Calculated properties

compound, case, theory, remark, result
bare W(110) slab, "MoCl5 adsorbed on a full inhibitor layer of butyltrihydroxysilane (bound by Si(nBu)(OH)3 → SiC4H11O3* + ½ H2; 5.4 per nm²), less one molecule per cell,, 1.48 nm² cell", transition-state theory on rev-vdW-DF2//r2SCAN+rVV10, "not checked against measurements; each molecule is taken to wait as the bound ion; the adsorbed precursor is ionized, so this holds only at about one per cell; the reference layer relaxed to a lower form; with estimated vibrations", Arrhenius E_a for molecular desorption at 400 °C 1.94 eV; log10(k_des/s⁻¹) for molecular desorption at 250 °C -1.9; log10(k_des/s⁻¹) for molecular desorption at 400 °C 2.3; log10(k_des/s⁻¹) for molecular desorption at 550 °C 4.9
bare Ru(0001), "bis(cyclopentadienyl)ruthenium adsorbed on a full inhibitor layer of 3-hexyne (bound by hexyne → C6H9* + ½ H2; 3.2 per nm²), less one molecule per cell,, 1.57 nm² cell", transition-state theory on optB88-vdW//r2SCAN+rVV10, not checked against measurements; with estimated vibrations, Arrhenius E_a for molecular desorption at 250 °C 0.55 eV; log10(k_des/s⁻¹) for molecular desorption at 150 °C 9.8; log10(k_des/s⁻¹) for molecular desorption at 250 °C 11.0; log10(k_des/s⁻¹) for molecular desorption at 350 °C 11.9
"methylated amorphous SiO2 (a model of SiOCH), with 2.8 Si-CH3 and 1.4 OH per nm²", "H2 adsorbed on a full inhibitor layer of HCOOH (bound by HCOOH + OH* → CHO2* + H2O; 1.4 per nm²), 1.45 nm² cell", transition-state theory on rev-vdW-DF2//r2SCAN+rVV10, r2SCAN+rVV10 missed its lab check on layers' densities and losses; one patch of a glass that a learned potential made; the slab may have a lower form, Arrhenius E_a for molecular desorption at 250 °C 0.00 eV; log10(k_des/s⁻¹) for molecular desorption at 150 °C 12.0; log10(k_des/s⁻¹) for molecular desorption at 250 °C 12.1; log10(k_des/s⁻¹) for molecular desorption at 350 °C 12.1; log10(k_des/s⁻¹) for molecular desorption at 450 °C 12.0
amorphous HfO₂ with 6.7 OH per 100 Å² of surface, "HfCl4 adsorbed on a full inhibitor layer of ethanethiol (bound by EtSH + OH* → C2H5S* + H2O; 3.3 per nm²), 1.19 nm² cell", transition-state theory on rev-vdW-DF2//r2SCAN+rVV10, not checked against measurements; one patch of a glass that a learned potential made; with estimated vibrations, Arrhenius E_a for molecular desorption at 250 °C 1.13 eV; log10(k_des/s⁻¹) for molecular desorption at 150 °C 4.7; log10(k_des/s⁻¹) for molecular desorption at 250 °C 7.3; log10(k_des/s⁻¹) for molecular desorption at 350 °C 9.0
bare Mo(110) slab, "HfCl4 adsorbed on a full inhibitor layer of aniline (bound by aniline → C6H6N* + ½ H2; 2.6 per nm²), less one molecule per cell,, 1.54 nm² cell", transition-state theory on rev-vdW-DF2//r2SCAN+rVV10, not checked against measurements; with estimated vibrations, Arrhenius E_a for molecular desorption at 250 °C 2.42 eV; log10(k_des/s⁻¹) for molecular desorption at 150 °C -11.7; log10(k_des/s⁻¹) for molecular desorption at 250 °C -6.2; log10(k_des/s⁻¹) for molecular desorption at 350 °C -2.4
clean TiN(100), "tricarbonyl(2,3-dimethylbutadiene)ruthenium adsorbed, 1.16 nm² cell", transition-state theory on r2SCAN+rVV10, not checked against measurements, "Arrhenius E_a for molecular desorption at 250 °C 1.75 eV; lg(A/s⁻¹) for desorption of the undissociated molecule, T = 250 °C 20.4; log10(k_des/s⁻¹) for molecular desorption at 150 °C -0.4; log10(k_des/s⁻¹) for molecular desorption at 250 °C 3.6; log10(k_des/s⁻¹) for molecular desorption at 350 °C 6.3; log10(k_des/s⁻¹) for molecular desorption at 450 °C 8.2"
amorphous Si3N4 with 4.3 NH2 and 4.3 NH per nm², "HfI4 adsorbed, 1.16 nm² cell", transition-state theory on rev-vdW-DF2//r2SCAN+rVV10, not checked against measurements; includes a surface proton's move; one patch of a glass that a learned potential made; the slab has a lower form, Arrhenius E_a for molecular desorption at 250 °C 1.92 eV; log10(k_des/s⁻¹) for molecular desorption at 150 °C -4.4; log10(k_des/s⁻¹) for molecular desorption at 250 °C 0.0; log10(k_des/s⁻¹) for molecular desorption at 350 °C 2.9; log10(k_des/s⁻¹) for molecular desorption at 450 °C 5.0
amorphous Al₂O₃ with 7.2 OH per 100 Å² of surface, "tetraisopropoxohafnium adsorbed, 2.22 nm² cell", transition-state theory on ωB97M-V//r2SCAN+rVV10, not checked against measurements; includes a surface proton's move; one patch of a glass that a learned potential made; the slab has a lower form, Arrhenius E_a for molecular desorption at 250 °C 2.86 eV; log10(k_des/s⁻¹) for molecular desorption at 150 °C -11.3; log10(k_des/s⁻¹) for molecular desorption at 250 °C -4.8; log10(k_des/s⁻¹) for molecular desorption at 350 °C -0.4; log10(k_des/s⁻¹) for molecular desorption at 450 °C 2.8